DFT results

CaSn0.5Ge0.5O3/PbTiO3, pseudomorphic on LaAl0.5Ga0.5O3(001) | a dielectric-dependent hybrid + spin-orbit coupling | barrier height for holes going from CaSn0.5Ge0.5O3 to PbTiO3: -1.97 eV | calculated energy gap of CaSn0.5Ge0.5O3: 4.90 eV | calculated energy gap of PbTiO3: 2.24 eV
LiNbO2(0001) with an Au(111) overlayer | r2SCAN+rVV10 with HSE06 band edges (remark: this method failed a lab check: a barrier's change between two metals on one substrate) | ΦBn: 2.18 eV | ΦBp: 0.183 eV
ScBiCa2O6 (P21/c), partner: Ag(111) | r²SCAN | r²SCAN adhesion energy per unit area on silver (111): 0.22 J m⁻² | r2SCAN wetting ratio with Ag(111): 0.12
Ni4DySi (Cmmm) | r²SCAN (remark: 4f moments left out) | net magnetic moment μ: 0.00 μ_B/atom
TiO2(100) [P42/mnm] with a CaO(100) overlayer, fit 2 | r2SCAN+rVV10 with HSE06 band edges | barrier height for holes going from CaO to TiO2: 2.22 eV | barrier height for electrons going from TiO2 to CaO: 4.16 eV
MAX-phase GaTi2N | r²SCAN | modulus of rigidity (G): 121 GPa | E: 294 GPa
P4/mmm MnIr(112) on Fm-3m LiBr(110) | r2SCAN+rVV10 with HSE06 band edges (remark: this method failed a lab check: a barrier's change between two metals on one substrate) | ΦBn: 3.24 eV | ΦBp: 2.90 eV
Al3Zn2Na3S8 (P-4) | DD-r2SCANH with spin-orbit coupling | DD-r2SCANH minimum direct gap minus fundamental gap: 0.08 eV
film of Mo(110) on cubic ZnS(110) | r2SCAN+rVV10 | shortest distance across the interface: 2.43 angstrom | interface dipole barrier: 0.544 eV
P-3m1 Pr2O2Se(0001) on Fd-3m Si(111), fit 4 | r2SCAN+rVV10 with HSE06 band edges (remark: 4f levels left out) | barrier height for holes going from Pr2O2Se to Si: -1.13 eV | barrier height for electrons going from Si to Pr2O2Se: 0.752 eV
Ge(111) with an YH2(111) overlayer | r2SCAN+rVV10 with HSE06 band edges (remark: this method failed a lab check: a barrier's change between two metals on one substrate) | ΦBn: 0.735 eV | ΦBp: -0.0642 eV
ZnGa2Te4(001) with a SrF2(110) overlayer, fit 2 | r2SCAN+rVV10 with HSE06 band edges | barrier height for holes going from SrF2 to ZnGa2Te4: -5.71 eV | barrier height for electrons going from ZnGa2Te4 to SrF2: 1.82 eV
film of FeAl3Si2(001) on MgO(100), fit 2 | r2SCAN+rVV10 (remark: this method failed a lab check: work of separation) | interface separation energy: 1.02 J m⁻²
β-Al0.75Ga1.25O3/β-Al1.25Ga0.75O3, pseudomorphic on β-Al0.25Ga1.75O3(−201) | a dielectric-dependent hybrid + spin-orbit coupling | barrier height for electrons going from β-Al0.75Ga1.25O3 to β-Al1.25Ga0.75O3: 0.465 eV | calculated energy gap of β-Al0.75Ga1.25O3: 5.82 eV | calculated energy gap of β-Al1.25Ga0.75O3: 6.44 eV
film of Ru(0001) on Os(0001), fit 4 | r2SCAN+rVV10 | interface separation energy: 5.44 J m⁻² | shortest distance across the interface: 2.50 angstrom | ΔΦ (Ru relative to Os): -0.369 eV
film of La2Hf2O7(110) on cubic GaN(110) | r2SCAN+rVV10 | interface separation energy: 1.03 J m⁻² | shortest distance across the interface: 1.89 angstrom | interface dipole barrier: -1.10 eV